| formula | symmetry | system | method | remark | result |
|---|---|---|---|---|---|
| Si(110), with one H on each top Si atom | - | one impact of a neutral 25 eV Ar atom, incident along the normal, on a line that passes 1.30 Å from H 1.2 Å above the top and 1.31 Å from Si at the top, slab at 0 K, depths below the host's highest atom, negative above it | r2SCAN molecular dynamics | one trajectory, not a mean | shortest projectile–atom distance in the 42.4 fs snapshot 2.23 Å; shortest projectile–atom distance in the 50.9 fs snapshot 2.18 Å; shortest projectile–atom distance in the 61.2 fs snapshot 1.78 Å; shortest projectile–atom distance in the 102.8 fs snapshot 2.71 Å; shortest projectile–atom distance in the 207.5 fs snapshot 2.52 Å; shortest projectile–atom distance in the 304.3 fs snapshot 2.64 Å |
| S substituting for one Al atom at a depth of 2.9 Å in Al-terminated NiAl(100) | - | - | RPBE on rescaled rev-vdW-DF2 geometries | the same calculation in rev-vdW-DF2 missed its lab check on pure metals; the clean slab may be magnetic; run without spin, though it may be magnetic | formation energy of substitutional S on the Al site relative to H2S(g) − H2(g) and Al(s) 2.37 eV |
| ZB GaN containing 4.17% beryllium and 4.17% germanium (cation basis) | - | stress-free, one quasi-random Ga44Be2Ge2N48 cell | PBEsol | not checked against measurements | total energy difference with respect to the wurtzite phase 16.6 meV per formula unit |
| gaseous Cu(acac)(py) | - | name: (acetylacetonato)(pyridine)copper | binary-encounter-Bethe (BEB) theory on Hartree-Fock orbitals with an ωB97M-V threshold | not checked against measurements; its ionization threshold is unsure | peak value of the total electron ionisation cross-section Q_ion 28.4 Å²; electron ionization (EI) cross-section peak energy 88 eV |
| amorphous In-Ga-O with In:Ga = 2:1 | - | O atom (bonded to 4 In; to 4 In and 1 Ga without the defect; 3.95 Å from the defect) at interstitial H (charge -1; as a hydroxyl; nearest metals In at 2.4 Å, In at 2.5 Å, In at 2.5 Å, In at 2.6 Å and Ga at 3.0 Å) | LAK on r2SCAN geometries | such values missed their lab check; a learned potential made the glass; metals trap two of the electrons, and in HSE06 such forms are almost never as stable as charge +1; includes a lasting rearrangement of the glass; the sign means little, as η is near 1 | ¹⁷O QCC (C_Q) -1.28 MHz |
| the reaction Al(C2H5)3* → Al(C2H5)2* + C2H5* on Al-terminated γ-TiAl(110) precovered with 17.5 Al per nm² | - | 1.37 nm² cell | harmonic transition-state theory on RPBE//rev-vdW-DF2 | no saddle was found on the path; may be too fast, as any rise to the separated fragments isn't counted | lg(k_fwd/s⁻¹) at 200 °C 12.9; lg(k_fwd/s⁻¹) at 300 °C 12.9; lg(k_fwd/s⁻¹) at 400 °C 13.0; common logarithm of the reaction probability per molecule striking the surface from the gas at 300 °C -6.4 |
| O-vacancy defect near the interface between Si2N2O and Si(001) | - | 0.3 Å into the amorphous Si2N2O from interface 1, at a site bonded to 2 Si | HSE06 | one site in one model | total spin magnetisation in charge state +2 0.00 μ_B; d_min(Si–Si) across the vacancy, q = +2 2.87 Å |
| the reaction Ru(C6H6)(tmm)(g) + 4 CH3CH(CH3)OH(g) → Ru(s) + 4 CH3C(CH2)OH(g) + 5 C2H4(g) | - | tmm: trimethylenemethane | RPBE//rev-vdW-DF2 | this method missed its lab check, putting depositions too far uphill | ΔEel for the reaction 3.25 eV; thermodynamic driving force as ΔG of reaction at 200 °C, each gas at 1 bar -0.54 eV; thermodynamic driving force as ΔG of reaction at 300 °C, each gas at 1 bar -1.24 eV; thermodynamic driving force as ΔG of reaction at 400 °C, each gas at 1 bar -1.93 eV |
| the aqueous reaction H2O2 + H16GeO2Si9 (SMILES O[Si]1(O)[SiH]2[SiH2][SiH]3[SiH2][SiH]([SiH2]2)[SiH2][GeH]1[SiH2]3) → H2O + H16GeO3Si9 (SMILES O[Si]1(O)[O][GeH]2[SiH2][SiH]3[SiH2][SiH]([SiH2][SiH]1[SiH2]3)[SiH2]2) | - | undissociated molecules at 1 mol/L in pure water, no explicit solvent | ωB97M-V/C-PCM//B3LYP-D4 | checked against only a few measurements | reaction free energy at 25 °C -444.9 kJ mol⁻¹ |
| a-SiCN:H with 21 at.% H (modeled as Si46N32C26H28) | - | reaction Si-H + H2 → Si-H + H2 of one molecule with one Si-H bond, at one 1.49 Å bond picked as typical, with the attacked Si bonded to 1 H, 1 N and 2 C, and the leaving H to 1 Si | r2SCAN+rVV10 | the glass is a bond-switching model; this glass's gap and easiest reactions may be those of defects | zero-point contribution to the precursor-state energy (referenced to the gas-phase molecule and pristine glass) 0.11 eV |
| CuAu-I Ga0.5Al0.5As | - | substitutional Nb on the Al site (Nb_Al), an ordered alloy | r2SCAN with HSE06 band edges | such peaks were too low in GaN | PL peak position for radiative electron capture by the +1 charge state 1.16 eV |
| fcc Au | - | V_Au-mediated Ta_Au diffusion, path: the lowest for long-range travel | RPBE | the same calculation in PBEsol missed its lab check | lowest eigenvalue of the saddle-point elastic dipole tensor relative to the orientation-averaged ground state (positive for lattice expansion) 0.1 eV; middle principal value of the elastic dipole difference between the transition state and the orientational average of the ground state, positive for expansion 2.5 eV; largest principal value of the saddle-point elastic dipole tensor relative to the orientationally averaged ground-state dipole tensor (positive for lattice expansion) 8.3 eV |
| adsorbate-free (100) surface of Si0.5Ge0.5 with p(2×2)-ordered tilted dimers | - | surface Ge atom (bonded to Si and 2 Ge, and to O of the adsorbate; 0.6 Å below the adsorbate-free surface's top heavy atom) beside intact adsorbed O3, coverage 0.82 per nm² | r2SCAN ΔSCF on r2SCAN+rVV10 geometries | one random arrangement of the alloy; a 3p hole stands in for the 3d one; at best metastable, as a reacted form is lower | Ge 3d5/2 binding energy (referenced to the vacuum level of the adsorbate-free surface, calibrated to one measured line) 34.38 eV; ΔBE(Ge 3d5/2) vs. the substrate peak 0.46 eV; Ge 3d5/2 initial-state shift vs. the substrate line 0.31 eV; final-state (screening) contribution to the Ge 3d5/2 binding energy shift from the substrate line 0.15 eV |
| single Sc-for-Si substitution 0.6 Å beneath the terminating Ni layer of δ-Ni2Si(100) | - | axes b < a < c | rev-vdW-DF2 | this method missed its lab check on pure metals | segregation energy ΔE_seg referenced to a like site 3.5 Å beneath the surface (negative values favour this site) -0.17 eV |
| bare hexagonal La2O3(0001) | - | surface O atom (bonded to 4 La; 0.7 Å below the adsorbate-free surface's top heavy atom) beside intact adsorbed acetylacetone (enol), coverage 0.83 per nm² | r2SCAN ΔSCF on r2SCAN+rVV10 geometries | its lab check passed, but had no case like this; at best metastable, as a reacted form is lower; a little less sure, as it converged slowly | O 1s binding energy (referenced to the vacuum level of the adsorbate-free surface, calibrated to one measured line) 533.03 eV |
| GaN | F-43m | in shear on (111) along [1-10], other stresses relaxed | r2SCAN | - | small-strain shear modulus 82 GPa |
| rock-salt phase of AlN containing 2.08 at.% Ti (cation basis) and 2.08 at.% C (anion basis) | - | stress-free, one quasi-random Al47TiCN47 cell | r2SCAN | the same calculation in r2SCAN+rVV10 missed its lab check | total energy difference with respect to the wurtzite phase 333.4 meV per formula unit |
| bare β-Si3N4(0001) | - | etch step CF4(g) → CF2 (on 1 N) + 2 F (each on 1 Si), with the surface's Si-N formed (CF4 breaking its C-F bond), 1.50 nm² cell | r2SCAN+rVV10 | the surface is metastable, as it has a lower form | interatomic F-C distance in the activated complex (bond cleaved by the reaction) 2.22 Å; minimum possible magnitude of the TS imaginary frequency 83 1/cm |
| BN | F-43m | vacancy–Si complex (V_B–Si_B), charge 0, spin 1, about Cs symmetry | r2SCAN on HSE06 geometries | - | integrated spin density summed over all B sites -0.05 electrons; integrated spin density summed over all N sites 2.05 electrons; integrated spin density summed over all Si sites 0.00 electrons |
| monoclinic Ga2O3 | - | vacancy–In complex (V_Ga–In_Ga), charge -1, spin 1, on the Ga site with 4 O at a mean 1.84 Å and the Ga site with 6 O at a mean 2.00 Å, about Cs symmetry, nucleus: O with 4 Ga at 1.87 to 2.10 Å, 9.73 Å from the atom with the most spin, mean of 2 alike | HSE06 | - | isotropic ¹⁷O HFCC -2.29 MHz; ¹⁷O anisotropic hfi parameter (A∥ − a)/2 -2.46 MHz; ¹⁷O quadrupole coupling constant -2.28 MHz; EFG asymmetry (Vxx − Vyy)/Vzz 0.42; Voronoi spin population of the atom 0.025 electrons; integrated s spin density inside the atomic PAW sphere 0.001 electrons |
| gaseous CF3CH2CF3 | - | name: 1,1,1,3,3,3-hexafluoropropane | G0W0@ωB97X-D3(BJ)//ωB97X-D3(BJ) | - | ionisation energy of occupied level 1, counted from the highest, degenerate levels grouped 14.3 eV; ionisation energy of occupied level 2, counted from the highest, degenerate levels grouped 14.9 eV; ionisation energy of occupied level 3, counted from the highest, degenerate levels grouped 15.6 eV; ionisation energy of occupied level 4, counted from the highest, degenerate levels grouped 15.6 eV; ionisation energy of occupied level 5, counted from the highest, degenerate levels grouped 16.0 eV; ionisation energy of occupied level 6, counted from the highest, degenerate levels grouped 16.4 eV |
| surface step Si3H8* → SiH3SiH2SiH2* + H* on the Si-terminated (011) facet of MnP-structured RhSi (axis convention b < a < c) at 12.6 Si/nm² precoverage | - | 1.58 nm² cell | optB88-vdW//rev-vdW-DF2 | the same calculation in rev-vdW-DF2 missed its lab check on clean surfaces' barriers; the search may have missed a lower arrangement of the layer | ETS − EIS, with the adsorbed reactant as initial state 0.37 eV; Ea of the reverse step, with the products adsorbed apart as the reference 1.10 eV; transition-state energy referenced to the vapour-phase reactant -0.32 eV |
| 2H-WSe2 | P63/mmc | substitutional N on the Se site (N_Se), 2H polytype, at the measured lattice, charge -1, C3v symmetry | HSE06 | - | mean N–W distance (defect N to 3 W neighbours) 2.008 Å |
| surface reaction Al(CH3CH(CH2)CH3)(Cp)(ads) → Al(Cp)(ads) + CH3CH(CH2)CH3(ads) on RuAl(110) with Al/Ru termination | - | - | harmonic transition-state theory on rev-vdW-DF2 | this method missed its lab check on barriers; an adsorbate's ring lies on the surface, and has nearly left its metal; the barrier may be far too high, as the top wasn't joined to the reactant; no saddle, as the path falls straight to the products | lg(k_fwd/s⁻¹) at 200 °C 5.8; lg(k_fwd/s⁻¹) at 300 °C 7.0; lg(k_fwd/s⁻¹) at 400 °C 7.9; common logarithm of the rate constant of the back reaction in s⁻¹ per site, at 300 °C and unit coverages 7.6 |
| amorphous indium tin zinc oxide (In:Sn:Zn = 4:1:1 in atomic ratio) with interstitial hydrogen | - | 150-atom sample no. 2 | HISS | a learned potential made the glass; the activation energy is too high, to judge by measurements on In-Ga-Zn oxides | migration energy for long-range transport measured from the global-minimum site, charge state +1 1.23 eV |
| amorphous In-Zn-O with In:Zn = 2:1 | - | O atom (bonded to 3 In; 3.57 Å from the defect) at an O vacancy holding one H (charge +1; as H on metal; the missing O was bonded to 3 In and 1 Zn; nearest metals In at 2.0 Å, Zn at 2.2 Å, In at 2.2 Å, In at 2.7 Å and Zn at 3.3 Å) | r2SCAN | such values missed their lab check; a learned potential made the glass | ¹⁷O QCC (C_Q) 1.96 MHz; electric-field-gradient (EFG) asymmetry η 0.45 |
| GaSb | F-43m | in tension along [110], other stresses relaxed | r2SCAN | - | E_strain at tensile strain ε = 1% 0.8 meV per atom; E_strain at tensile strain ε = 2.5% 4.7 meV per atom; E_strain at tensile strain ε = 5% 18.0 meV per atom; E_strain at tensile strain ε = 7.5% 38.2 meV per atom; E_strain at tensile strain ε = 10% 64.2 meV per atom; E_strain at tensile strain ε = 12.5% 94.6 meV per atom |
| short-circuited TiC(111)/HfO2(001)/TiC(111) capacitor with a polar Pca2_1 film and Ti-terminated electrodes | - | 8 cation planes thick, rock-salt TiC strained to fit the film, abrupt single-domain model, polarization counted from cubic fluorite | PBEsol with a finer k-mesh on r2SCAN+rVV10 geometries | the same calculation in HSE06 missed its lab check; the film became distorted at an interface | EC − EF at the interface that the polarisation points away from 0.92 eV; electron barrier height for polarization directed toward the interface 0.47 eV; hole Schottky barrier height with polarization pointing away from the interface 3.43 eV; φBp at the interface where P points from the film into the electrode 3.88 eV |
| amorphous Al2O3 between W(110) electrodes with 6.2 more O per nm² | - | Al atom (bonded to 4 O at 1.83 to 1.92 Å and 1 W at 3.22 Å; 2.0 Å from the defect's centre; 2.8 Å into the amorphous Al2O3 from the electrode's outer plane) at an O vacancy (1.4 Å outside the electrode's outer plane) in a stack | PBEsol ΔSCF on r2SCAN geometries | atoms' shifts narrowly missed their lab check; one small model of the interface; the stack has a lower, rebuilt form; the frozen core made Al's shifts 12% off in test molecules | Al 2p core-level shift relative to the same atom in the defect-free structure -0.54 eV; Al 2p ΔBE, initial-state part (with defect minus without, same atom) -0.07 eV; final-state contribution to the Al 2p core-level shift relative to the same atom without the defect -0.47 eV |
| the reaction Ir(CH2CHCH2)* + H* → Ir* + CH3CHCH2* on Ir(100) | - | - | r2SCAN+rVV10//rev-vdW-DF2 | the same calculation in rev-vdW-DF2 missed its lab check; the saddle is only one stage's, and another may be higher; DFT didn't follow the whole path; an earlier saddle may be higher | activation barrier from reactants adsorbed at infinite separation 1.19 eV |
| Y- and V-codoped o-ZrO2 (Pca2₁), Y at 9.38% and V at 9.38% of the cation sublattice | - | stress-free, one quasi-random Zr26Y3V3O64 cell, uniform polarization reversal with the polar and spacer layers swapping roles | HSE06 on r2SCAN+rVV10 geometries | not checked against measurements; the polar phase is strongly distorted | ferroelectric switching barrier 22.6 meV per formula unit |
| amorphous In-Ga-Zn oxide (In:Ga:Zn = 1:1:2) | - | In atom (bonded to 6 O; 3.28 Å from the defect) at interstitial H (charge +1; as a hydroxyl; nearest metals Zn at 2.4 Å, In at 2.6 Å, In at 2.7 Å, Zn at 2.9 Å and Zn at 3.0 Å) | r2SCAN | not checked against measurements; a learned potential made the glass; without the cell's charged background, about 0.2 eV higher per unit of positive charge; with the core hole its sign may differ | initial-state indium 1s core-electron binding energy minus its mean value in the film without defects 0.24 eV; In 1s binding energy shift in the initial-state approximation, relative to the same atom without the defect 0.08 eV |